First-principles data

- La2CdCl8 (space group C2/m): r2SCAN+rVV10 shifted to the HSE06 gap onset of direct absorption at 1 per μm 5.35 eV, theoretical onset above band gap 0.18 eV, onset of direct absorption at 10 per μm 5.63 eV, direct absorption at 589 nm 0.00 per μm, efficiency of an ideal solar cell 0.5 μm thick by direct absorption 0.0 %
- LiAl2PN4 (space group I-42m): r2SCAN shifted to the HSE06 gap onset of direct absorption at 1 per μm 5.72 eV, theoretical onset above band gap 1.34 eV, onset of direct absorption at 10 per μm 6.11 eV, direct absorption at 589 nm 0.00 per μm, efficiency of an ideal solar cell 0.5 μm thick by direct absorption 0.0 %
- Li3Y2AlS6 (space group C2/m, No. 12): r2SCAN shifted to the HSE06 gap onset of direct absorption at 1 per μm 3.46 eV, theoretical onset above band gap 0.61 eV, onset of direct absorption at 10 per μm 3.74 eV, direct absorption at 589 nm 0.00 per μm, efficiency of an ideal solar cell 0.5 μm thick by direct absorption 1.2 %
- Al2Te4O11 (space group P2_1/c, No. 14): r2SCAN shifted to the HSE06 gap onset of direct absorption at 1 per μm 4.09 eV, theoretical onset above band gap 0.08 eV, onset of direct absorption at 10 per μm 4.20 eV, direct absorption at 589 nm 0.00 per μm, efficiency of an ideal solar cell 0.5 μm thick by direct absorption 0.0 %
- AgCo2GaF8 (space group C2/m, No. 12): r2SCAN+U shifted to the HSE06 gap onset of direct absorption at 1 per μm 3.94 eV, theoretical onset above band gap 0.42 eV, onset of direct absorption at 10 per μm 7.56 eV, direct absorption at 589 nm 0.00 per μm, efficiency of an ideal solar cell 0.5 μm thick by direct absorption 0.1 %
- rubicline (RbAlSi3O8): r2SCAN shifted to the HSE06 gap onset of direct absorption at 1 per μm 7.76 eV, theoretical onset above band gap 0.96 eV, onset of direct absorption at 10 per μm 8.82 eV, direct absorption at 589 nm 0.00 per μm, efficiency of an ideal solar cell 0.5 μm thick by direct absorption 0.0 %
- C10H21Br2N3 (space group P21): r2SCAN+rVV10 shifted to the HSE06 gap onset of direct absorption at 1 per μm 5.24 eV, theoretical onset above band gap 0.03 eV, onset of direct absorption at 10 per μm 5.57 eV, direct absorption at 589 nm 0.00 per μm, efficiency of an ideal solar cell 0.5 μm thick by direct absorption 0.0 %
- C13H17BrO5S (space group P2_1, No. 4): r2SCAN+rVV10 shifted to the HSE06 gap onset of direct absorption at 1 per μm 5.26 eV, theoretical onset above band gap 0.14 eV, onset of direct absorption at 10 per μm 5.31 eV, direct absorption at 589 nm 0.00 per μm, efficiency of an ideal solar cell 0.5 μm thick by direct absorption 0.0 %
- RbUO3Br (space group P2_1/m, No. 11): r2SCAN shifted to the HSE06 gap onset of direct absorption at 1 per μm 3.66 eV, theoretical onset above band gap 0.09 eV, onset of direct absorption at 10 per μm 3.83 eV, direct absorption at 589 nm 0.00 per μm, efficiency of an ideal solar cell 0.5 μm thick by direct absorption 0.7 %
- Ba2Ca2OSe2F2 (space group I4/mmm, No. 139): r2SCAN shifted to the HSE06 gap onset of direct absorption at 1 per μm 4.38 eV, theoretical onset above band gap 0.19 eV, onset of direct absorption at 10 per μm 4.79 eV, direct absorption at 589 nm 0.00 per μm, efficiency of an ideal solar cell 0.5 μm thick by direct absorption 0.0 %
- C14H8N2O4 (space group Pc): r2SCAN+rVV10 shifted to the HSE06 gap onset of direct absorption at 1 per μm 3.86 eV, theoretical onset above band gap 0.11 eV, onset of direct absorption at 10 per μm 4.08 eV, direct absorption at 589 nm 0.00 per μm, efficiency of an ideal solar cell 0.5 μm thick by direct absorption 0.2 %
- NaGaPH (space group P3m1, No. 156): r2SCAN shifted to the HSE06 gap onset of direct absorption at 1 per μm 3.17 eV, theoretical onset above band gap 0.54 eV, onset of direct absorption at 10 per μm 3.65 eV, direct absorption at 589 nm 0.00 per μm, efficiency of an ideal solar cell 0.5 μm thick by direct absorption 2.4 %
- La(OH)2I (space group P21/m): r2SCAN shifted to the HSE06 gap onset of direct absorption at 1 per μm 4.42 eV, theoretical onset above band gap 0.26 eV, onset of direct absorption at 10 per μm 4.94 eV, direct absorption at 589 nm 0.00 per μm, efficiency of an ideal solar cell 0.5 μm thick by direct absorption 0.0 %
- Na7O2I3 (space group Cmmm): r2SCAN+rVV10 shifted to the HSE06 gap onset of direct absorption at 1 per μm 3.45 eV, theoretical onset above band gap 0.06 eV, onset of direct absorption at 10 per μm 4.76 eV, direct absorption at 589 nm 0.00 per μm, efficiency of an ideal solar cell 0.5 μm thick by direct absorption 1.5 %
- C3H9AlO9 (space group R-3, No. 148): r2SCAN+rVV10 shifted to the HSE06 gap onset of direct absorption at 1 per μm 7.16 eV, theoretical onset above band gap 0.10 eV, onset of direct absorption at 10 per μm 7.57 eV, direct absorption at 589 nm 0.00 per μm, efficiency of an ideal solar cell 0.5 μm thick by direct absorption 0.0 %
- C6H4CuN5 (space group P-1): r2SCAN+rVV10 shifted to the HSE06 gap onset of direct absorption at 1 per μm 3.08 eV, theoretical onset above band gap 0.02 eV, onset of direct absorption at 10 per μm 3.22 eV, direct absorption at 589 nm 0.00 per μm, efficiency of an ideal solar cell 0.5 μm thick by direct absorption 3.6 %
- YCrWO6 (space group Pna2_1, No. 33): r2SCAN+U shifted to the HSE06 gap onset of direct absorption at 1 per μm 3.79 eV, theoretical onset above band gap 0.23 eV, onset of direct absorption at 10 per μm 4.19 eV, direct absorption at 589 nm 0.00 per μm, efficiency of an ideal solar cell 0.5 μm thick by direct absorption 0.3 %
- bismuth pentafluoride (BiF5) (space group I4/m, No. 87): r2SCAN+rVV10 shifted to the HSE06 gap onset of direct absorption at 1 per μm 4.44 eV, theoretical onset above band gap 0.33 eV, onset of direct absorption at 10 per μm 4.58 eV, direct absorption at 589 nm 0.00 per μm, efficiency of an ideal solar cell 0.5 μm thick by direct absorption 0.0 %
- Nd(HSeO3)(SeO3)·2H2O (space group P2_12_12_1, No. 19): r2SCAN+rVV10 shifted to the HSE06 gap (remark: 4f levels left out) onset of direct absorption at 1 per μm 6.26 eV, theoretical onset above band gap 0.10 eV, onset of direct absorption at 10 per μm 6.31 eV, direct absorption at 589 nm 0.00 per μm, efficiency of an ideal solar cell 0.5 μm thick by direct absorption 0.0 %
- BiZn2ScO6 (space group R3, No. 146): r2SCAN shifted to the HSE06 gap onset of direct absorption at 1 per μm 3.40 eV, theoretical onset above band gap 0.48 eV, onset of direct absorption at 10 per μm 3.72 eV, direct absorption at 589 nm 0.00 per μm, efficiency of an ideal solar cell 0.5 μm thick by direct absorption 2.4 %
- Ca5Co2Sc2O12 (space group C2, No. 5): r2SCAN+U shifted to the HSE06 gap onset of direct absorption at 1 per μm 3.24 eV, theoretical onset above band gap 0.12 eV, onset of direct absorption at 10 per μm 3.58 eV, direct absorption at 589 nm 0.00 per μm, efficiency of an ideal solar cell 0.5 μm thick by direct absorption 2.6 %
- Rb3Bi(PO4)2 (space group P-3m1): r2SCAN shifted to the HSE06 gap onset of direct absorption at 1 per μm 5.97 eV, theoretical onset above band gap 0.75 eV, onset of direct absorption at 10 per μm 6.04 eV, direct absorption at 589 nm 0.00 per μm, efficiency of an ideal solar cell 0.5 μm thick by direct absorption 0.0 %
- CsRb2Sn2F7 (space group C2/m, No. 12): r2SCAN shifted to the HSE06 gap onset of direct absorption at 1 per μm 4.46 eV, theoretical onset above band gap 0.27 eV, onset of direct absorption at 10 per μm 5.00 eV, direct absorption at 589 nm 0.00 per μm, efficiency of an ideal solar cell 0.5 μm thick by direct absorption 0.0 %
- CsAg2I3 (space group Pnma, No. 62): r2SCAN+rVV10 shifted to the HSE06 gap onset of direct absorption at 1 per μm 3.39 eV, theoretical onset above band gap 0.04 eV, onset of direct absorption at 10 per μm 4.07 eV, direct absorption at 589 nm 0.00 per μm, efficiency of an ideal solar cell 0.5 μm thick by direct absorption 1.7 %
- protactinium pentabromide (PaBr5) (space group P2_1/c, No. 14): r2SCAN+rVV10 shifted to the HSE06 gap onset of direct absorption at 1 per μm 3.17 eV, theoretical onset above band gap 0.10 eV, onset of direct absorption at 10 per μm 3.33 eV, direct absorption at 589 nm 0.00 per μm, efficiency of an ideal solar cell 0.5 μm thick by direct absorption 3.0 %
- SrHgPaCl6 (space group P-31c): r2SCAN+rVV10 shifted to the HSE06 gap onset of direct absorption at 1 per μm 3.98 eV, theoretical onset above band gap 1.00 eV, onset of direct absorption at 10 per μm 4.68 eV, direct absorption at 589 nm 0.00 per μm, efficiency of an ideal solar cell 0.5 μm thick by direct absorption 0.3 %
- tetragonal double perovskite Sr2GaSbO6: r2SCAN shifted to the HSE06 gap onset of direct absorption at 1 per μm 3.86 eV, theoretical onset above band gap 0.62 eV, onset of direct absorption at 10 per μm 4.75 eV, direct absorption at 589 nm 0.00 per μm, efficiency of an ideal solar cell 0.5 μm thick by direct absorption 0.2 %
- ZnGe(SO4)3 (space group R3c, No. 161): r2SCAN shifted to the HSE06 gap onset of direct absorption at 1 per μm 5.59 eV, theoretical onset above band gap 0.65 eV, onset of direct absorption at 10 per μm 7.15 eV, direct absorption at 589 nm 0.00 per μm, efficiency of an ideal solar cell 0.5 μm thick by direct absorption 0.0 %
- CaBe2(PO4)2 (space group P2_1/c, No. 14): r2SCAN shifted to the HSE06 gap onset of direct absorption at 1 per μm 8.73 eV, theoretical onset above band gap 0.85 eV, onset of direct absorption at 10 per μm 9.17 eV, direct absorption at 589 nm 0.00 per μm, efficiency of an ideal solar cell 0.5 μm thick by direct absorption 0.0 %
- TlAs3O8 (space group P-3): r2SCAN shifted to the HSE06 gap onset of direct absorption at 1 per μm 4.59 eV, theoretical onset above band gap 1.02 eV, onset of direct absorption at 10 per μm 4.70 eV, direct absorption at 589 nm 0.00 per μm, efficiency of an ideal solar cell 0.5 μm thick by direct absorption 0.0 %
- C14H12N2O (space group P-1): r2SCAN+rVV10 shifted to the HSE06 gap onset of direct absorption at 1 per μm 4.10 eV, theoretical onset above band gap 0.38 eV, onset of direct absorption at 10 per μm 4.14 eV, direct absorption at 589 nm 0.00 per μm, efficiency of an ideal solar cell 0.5 μm thick by direct absorption 0.2 %
- K4TlY3O8 (space group R-3m, No. 166): r2SCAN shifted to the HSE06 gap onset of direct absorption at 1 per μm 3.41 eV, theoretical onset above band gap 0.40 eV, onset of direct absorption at 10 per μm 4.03 eV, direct absorption at 589 nm 0.00 per μm, efficiency of an ideal solar cell 0.5 μm thick by direct absorption 1.4 %